Simulation summary

ordered KI0.5Cl0.5 [P4/mmm, no. 123] by DFT-PBEsol => isotropic shear modulus μ (Hill approximation) 7.50 GPa, VRH Young's modulus 19.21 GPa, alloy formation enthalpy from the Fm-3m parent compounds KCl and KI 51.45 meV atom⁻¹, Hill-averaged Poisson ratio 0.281, longitudinal sound speed in the polycrystalline material 3.028 km/s, transverse sound velocity vt of the polycrystalline aggregate 1.672 km/s
tantalum molybdenum nitride TaMoN [P4/nmm, no. 129], gold incorporated on the molybdenum sublattice, substituted fraction x = 1/8 by MACE-MPA-0 (machine-learned potential) => substitutional energy 1.67 eV
L12 Fe3Ge, antimony incorporated on the germanium sublattice, substituted fraction x = 1/8 by r²SCAN+rVV10 => DOS within ~0.4 eV of EF 0.453 states/eV per atom, spin polarization near the Fermi level -11.07 %, largest single-site spin moment (m_max) 2.744 μ_B
GaIn5P3As3 [Pmm2, no. 25], neutral gallium interstitial, 24 atoms per supercell, pure elements as reference by r²SCAN+D3(BJ)-ATM+SOC (remark: doubtful: it includes the strain energy of another functional's geometry) => formation energy E_f 2.61 eV
TaCu2Al [P4mm], (110) surface, 9.9 Å film by WC => electron work function 4.19 eV
YRhPdIn [F-43m], Ir substituting for Rh, 1 in 8 by DFT-r2SCAN => lattice parameter a 6.681 Å, avg. dopant–NN distance (8 neighbors) 2.890 Å, lattice volume change on a per-atom basis 0.068 %
barium magnesium manganese selenide BaMg2MnSe4 [Cmcm, no. 63], neutral krypton interstitial, 32 atoms per supercell, pure elements as reference by DFT-r2SCAN => formation energy E_f 2.79 eV
Sr3In4Ga2 intermetallic [C2/m, no. 12], (010) facet, 4.9 Å thick by DFT-r2SCAN => DOS within ~0.2 eV of EF 0.605 states/eV per atom
molybdenum monoarsenide (11-20) [P-6m2, no. 187], 5.0 Å thick by DFT-PBEsol => DOS within ~0.2 eV of EF 0.458 states/eV per atom
Ag5Cu2Al7 intermetallic [P-6m2, no. 187], mercury incorporated on the aluminum sublattice (site 4 of 4), Hg doping level: 3.57% by vdW-DF3-opt1 => DOS within ~0.4 eV of EF 0.252 states/eV per atom
Mn2NiAl3 [P4/mmm], (110) surface, 7.8 Å film by DFT-r2SCAN => γ_surf 1.73 J/m²
manganese ruthenium bismuth phosphide MnRuBiP3 [Pm, no. 6] by vdW-DF-cx => DOS within ~0.4 eV of EF 0.517 states/eV per atom
PtCu3Al intermetallic [R3m, no. 160], neutral missing platinum atom, 35-atom supercell by HISS => DOS within ~0.4 eV of EF 0.296 states/eV per atom
potassium copper bismuth chloride KCu2BiCl6 [P-1, no. 2], neutral missing copper atom, 30-atom supercell by PBEsol+D3 => net magnetic moment of the simulation cell (spin only) 1 μ_B, largest single-site spin moment (m_max) 0.164 μ_B
ZnCd3Se3Te [Pm, no. 6], indium incorporated on the zinc sublattice, substituted fraction x = 1/4 by DFT-PBEsol => substitutional energy 1.08 eV
titanium tantalum aluminum carbide Ti3Ta2Al2C3 [R3m, no. 160], neutral missing titanium atom (site 2 of 3), 40-atom supercell by DFT-HSE06 => DOS within ~0.4 eV of EF 0.260 states/eV per atom
TiHfSe2Te2 [P-3m1, no. 164], neutral missing tellurium atom, 54 atoms per supercell, pure elements as reference by optB86b-vdW (remark: doubtful: it includes the strain energy of another functional's geometry) => formation energy E_f 2.81 eV
Hf8C5N3 [R-3m], neutral Hf vacancy (next to 4 C and 2 N), 32-atom cell by DFT-r2SCAN => mean radial displacement of the defect's first coordination shell (positive outward) 0.097 Å, maximum change in position of a host atom 0.131 Å
Sr2Au4ZnAl3 [P-4m2] by DFT-PBEsol => DOS within ~0.4 eV of EF 0.499 states/eV per atom, isotropic shear modulus μ (Hill approximation) 15.64 GPa, VRH Young's modulus 44.00 GPa, C11 109.6 GPa, C12 44.22 GPa, C13 81.13 GPa
BaNiGa2 intermetallic [R-3m, no. 166], (11-20) facet, 10.4 Å thick by DFT-PBEsol => electron work function 3.18 eV
Ca2GeS4 (010) [Fddd, no. 70], 12.1 Å thick by DFT-r2SCAN => conduction band minimum below the vacuum level 3.73 eV
Sc3Rh2Al intermetallic [P4/mmm, no. 123], (101) facet, 12.3 Å thick by rev-vdW-DF2 (remark: doubtful: it includes the strain energy of another functional's geometry) => γ_surf 2.02 J/m²
titanium molybdenum telluride TiMo3Te8 [Cm, no. 8], chlorine incorporated on the tellurium sublattice (site 1 of 4), substituted fraction x = 1/16 by DFT (LDA) (remark: doubtful: it includes the strain energy of another functional's geometry) => substitutional energy -1.71 eV
ordered Sn0.25Ge0.75 [Imm2, no. 44] by DFT (LDA) => DOS within ~0.2 eV of EF 0.065 states/eV per atom